single Ag atom on suspended single-layer 1H-WSe$_2$ with one V_Se in the top face, deposited from above, final relaxed position, 80 atoms in the periodic sheet by HSE06+rVV10 on r2SCAN+rVV10 geometries -> highest filled level relative to the vacuum (on the atom's side) -4.69 eV, lowest empty level relative to the vacuum (on the atom's side) -3.83 eV
aqueous [Cu(C2HO4)(H2O)5]⁺, octahedral, doublet, ligand bound by 1 carboxyl O, protonated at carboxyl O; ligand, in any protonation state: oxalate by B3LYP-D4/C-PCM with no outer waters -> highest harmonic wavenumber 3844 cm-1